Computed values

BEEF-vdW gives CuGeSb in P213 a V/N of 20.7 A^3/atom.